Simulation summary

When ZnCd2Al3Bi3Te3 (Cm) is calculated with rev-vdW-DF2 (remark: doubtful: it includes the strain energy of another functional's geometry), the mixing enthalpy with respect to R3m CdAlBiTe and R3m ZnAlBiTe is -1.122 meV per atom.

We ran DFT (LDA) on Cu3Te2 (R32) (on the lattice of Pd3Te2) and found that its DOS within ~0.2 eV of E_F is 0.759 states/eV per atom.

We ran DFT (PBEsol) on MnFeGa2 intermetallic (Fm-3m) and found that its wavenumber of the lowest-lying optical phonon at the Brillouin zone centre (negative if imaginary) is 187.4 cm⁻¹.

We ran DFT (r2SCAN) on Zr2AuCd intermetallic (P4mm) and found that its DOS within ~0.2 eV of E_F is 0.335 states/eV per atom, its mean Fermi velocity ⟨v_F⟩ is 5.198 10⁵ m/s, its orientationally averaged unscreened plasma frequency is 3.550 eV, its bare in-plane plasma frequency ω_p,ab is 4.059 eV, its Drude plasma energy ħω_p along the c axis is 2.204 eV and its product of resistivity and electron mean free path, averaged over directions is 23.76 10⁻¹⁶ Ω m².

When Ni3In2Sn intermetallic (P6/mmm) is calculated with MACE-MPA-0 (machine-learned potential), the incompressibility is 105 GPa.

When ordered CuAl1.5Ga0.5O4 (R-3m) is calculated with PBEsol+DMFT, the calculated band gap is 4.8 eV.

When CuGa3P2Se2 (P-4m2) is calculated with DFT (PBEsol), the volume per atom is 21 A^3/atom.

We ran DFT (LDA) on CaYPt2 intermetallic (P4/mmm) (+1.5% uniaxial deformation along [001], cell otherwise fixed) and found that its wavenumber of the lowest-lying optical phonon at the Brillouin zone centre (negative if imaginary) is 75.05 cm⁻¹.

When Gd2MnFe2 (Immm) (at 7.5 GPa) is calculated with LDA+U, the net spin moment is 2.7 μB per atom.

We ran SCAN on NbAu4 (I4/m) (-2.4% uniaxial strain along [001], other dimensions held) and found that its DOS within ~0.2 eV of E_F is 0.850 states/eV per atom.

We ran DFT (r2SCAN) on ordered YHf0.75Zr0.25Pb (C2/m) (remark: without LO-TO splitting) and found that its top zone-centre optical mode is 166 cm⁻¹.

When lithium cadmium iodide (Li2CdI4) (C2/m) is calculated with DFT (r2SCAN), the volume per atom is 34 A^3/atom.

We ran DFT (PBEsol) on lead titanium oxide (Pb2Ti3O8) (C2/m) (+1.5% (010) biaxial strain, out-of-plane dimension fixed) and found that its wavenumber of the lowest-lying optical phonon at the Brillouin zone centre (negative if imaginary) is 63.46 cm⁻¹, its mean clamped-ion dielectric constant is 6.199 and its isotropically averaged refractive index n(λ → ∞) is 2.490.

We ran DFT (LDA) on GeSi9C2 (Pmm2) (remark: doubtful: it includes the strain energy of another functional's geometry) and found that its ΔE_f is 0.2 eV/atom.

When silver zinc lead sulfide (Ag2ZnPbS4) (I-4) (-1.5% (001) biaxial strain, out-of-plane dimension fixed) is calculated with DFT (r2SCAN) (remark: without LO-TO splitting), the top zone-centre optical mode is 310 cm⁻¹.

When Ti5Cu3 intermetallic (P-4m2) is calculated with vdW-DF, the DOS within ~0.2 eV of E_F is 1.276 states/eV per atom, the spin polarization near the Fermi level is 7.91 % and the maximum site-projected spin moment is 0.342 μ_B.